Calculated properties

* Mn4Rh8AlSi3 in Pm-3m: SevenNet-0 (machine-learned potential) isotropic shear modulus μ (Hill approximation) 30.88 GPa, E_VRH 88.52 GPa, ω_max(Γ) of the simulation cell 263.4 cm⁻¹, alloy formation enthalpy from the Fm-3m parent compounds MnRh2Al and MnRh2Si 4.811 meV atom⁻¹, Poisson's ratio from the Hill-averaged bulk and shear moduli 0.433, isotropic aggregate V_P 5.449 km s⁻¹
* TiNb3C2N2 in I4/mmm, neutral C-on-N antisite, 32-atom cell, from the pure elements: r²SCAN ΔE_f 0.98 eV